{"formula": "tetragonal Pd5InP", "sg": "P4/mmm, No. 123", "case": "(100) facet, outermost layer half a layer of Pd2In, subsurface Pd3P", "xc": "r2SCAN", "E_vac − E_F [eV]": 4.42}